Computed values

Compound & System & Method & Remark & Result \\
\hline
isolated slab with 6 metal-atom layers built from bulk P42/nmc Hf0.5Zr0.5O2 in the (001) orientation & 3.6 x 3.6 x 5.2 Å reference cell for hkl, interleaved Hf and Zr planes, top and bottom surfaces each with 1 HCl adsorbed per 26 Å² cell & HSE06 on r2SCAN+rVV10 geometries & not checked against measurements; the film left that phase as it relaxed, and what it became depends on the search; the bare film is only metastable & total-energy change on adsorption per HCl added to the pristine slab (negative if stabilizing) -1.909 eV \\
a free-standing (010) film of 6 cation layers cut from polar orthorhombic (Pca21) ZrO2 & polar axis c, with 2 × (O replaced by 2 F) on each face per 27 Å² cell & r2SCAN on r2SCAN+rVV10 geometries & not checked against measurements; the bare film is only metastable; it may have no barrier to the lower form; only metastable & energy of the exchange reaction between the bare film and HF, evolving H2O, per O replaced by 2 F (negative if exothermic) -2.514 eV \\
substrate-free HfO2 film with a thickness of 4 cation layers, cut parallel to the (010) plane of the polar Pca21 crystal & c as the polar axis, uptake of 2 H2O per surface in a 26 Å² cell & PBEsol on r2SCAN+rVV10 geometries & the same calculation in r2SCAN+rVV10 missed its lab check; the bare film is only metastable & total-energy change on adsorption per H2O added to the pristine slab (negative if stabilizing) -1.726 eV \\